Calculated properties

Task: estimate the r²SCAN result for YPt2Al (Pnma).
Answer: formation energy -1.24 eV per atom

Task: estimate the r²SCAN result for RuTa2(P2O7)3 (P21/c, monoclinic).
Answer: formation energy -2.39 eV per atom

Task: estimate the r²SCAN result for Y2ScRhGa3Sn2 (Amm2).
Answer: formation energy -0.75 eV per atom

Task: estimate the r2SCAN+rVV10 result for Rb2SiBrCl5 (I4mm, tetragonal).
Answer: formation energy -1.77 eV per atom

Q: What does r2SCAN+U+rVV10 give for K3Ag2VCl9 (P-3m1, trigonal)?
A: The formation energy is -1.48 eV per atom.

Q: What does r²SCAN give for K2O2 (Cmce, orthorhombic)?
A: The formation energy is -1.18 eV per atom.
As measured, it has a formation enthalpy of -494.1 kJ/mol (298.15 K).

Task: estimate the r2SCAN+U result for K4NaPu3O12 (C2/m, monoclinic).
Answer: formation energy -2.46 eV per atom

Task: estimate the r²SCAN result for SrIrCu2 (R-3m, rhombohedral).
Answer: formation energy -0.11 eV per atom